Computed values

Within r2SCAN+U, MoNi2O5 (space group I4_1/amd, #141) is found to have a ΔHf of -1.48 eV/atom. Within DFT (r2SCAN), BeLu2SrO5 (space group I4/mcm, #140) is found to have a magnetic moment per atom of 0.00 μ_B/atom. Within DFT (r2SCAN), SrBCCl (space group Cmce) is found to have a volume per atom of 16.2 Å³/atom. Within DFT (PBE), KNaO (space group Fddd) is found to have a magnetic moment per atom of 0.00 μ_B/atom. Mn3N2 (space group I4/mmm, #139) was studied in DFT (PBE), where its K0 equals 103 GPa. Co3La4O10 (space group I4/mmm, #139) was studied in DFT (r2SCAN) (remark: the magnetic order is undecided), where its largest local moment equals 2.03 Bohr magnetons, its magnetic polarization J equals 0.00 T, its Fermi-level spin polarization magnitude equals 0.0 % and its energy of the lowest non-ferromagnetic order relative to the ferromagnetic state equals -2 meV per magnetic atom. Pd3KO6 (space group C2/m, #12) was studied in HSE06+D3, where its calculated band gap equals 2.01 eV. LuIr3B2 (space group P6/mmm) was studied in DFT (r2SCAN), where its ρ equals 16.25 g/cm^3, its E_coh equals 7.08 eV/atom and its D(EF) equals 0.28 per eV per atom. Within HSE06, of the electrons alone, at long wavelengths, Be3H4ClF (space group P1, #1) is found to have a n of 1.552 and a birefringence Δn of 0.092. NaCl-type LuN was studied in DFT (r2SCAN), where its rigidity modulus equals 155 GPa and its Young's modulus E equals 364 GPa. FeMn (space group P4/mmm, #123) was studied in DFT (PBE), where its K0 equals 185 GPa. Within DFT (r2SCAN), PtFeGe2 (space group C2/m, #12) is found to have a volume per atom of 15.4 Å³/atom. Hf2TbNaO6 (space group Imm2, #44) was studied in hybrid DFT (HSE06) (remark: 4f levels left out), where its calculated band gap equals 5.94 eV. Within DFT (r2SCAN), Fe4Co2NiIr (space group P4/mmm) is found to have a ρ of 10.16 g/cm^3. CH2Cl2·H2O (space group P2_1, #4) was studied in r2SCAN+D4, where its volume per atom equals 14.1 Å³/atom. Within r2SCAN+U, Rb3NiPd2F9 (space group P-3m1) is found to have a largest local moment of 1.70 Bohr magnetons and a magnetic polarization J of 0.00 T.